Computed values

compound & space group & method & bulk modulus K [GPa] \\
\hline
La2AsTe & R-3m & PET-OMAD-S (machine-learned potential) & 64 \\
HfZr2Ga2 & #127 & SevenNet-l3i5 (machine-learned potential) & 123 \\
In3Al2GaAs3Sb3 & #157 & GAM & 41 \\
Pt5PdZn4 & #123 & DFT (PBEsol) & 211 \\
Cs2PbGe2Te4 & #12 & SevenNet-l3i5 (machine-learned potential) & 19 \\
YPtAg & #63 & DFT (PBEsol) & 118 \\
YBO2Se & #36 & SevenNet-0 (machine-learned potential) & 50 \\
Ni2Cu7 & #162 & PET-OMat-S (machine-learned potential) & 157 \\
BaMgAg2V2O8 & #147 & SevenNet-0+D3(BJ) (machine-learned potential) & 82 \\
Ba2Ga3Ge & #191 & DFT (PBEsol) & 44 \\
TaNb3W4 & Pmmm & DFT (PBEsol) & 254 \\
LiNbO3-type ZnSnO3 & - & DFT (PBEsol) & 183 \\
CuPdCo8Ni & #8 & PET-OMat-S (machine-learned potential) & 179 \\
Hf2NbSb & #123 & DFT (PBEsol) & 137 \\
In3As2P & #36 & PET-OMat-S+D3(BJ) (machine-learned potential) & 56 \\
Ta5Mn4Rh & P4/mmm & DFT (PBEsol) & 257 \\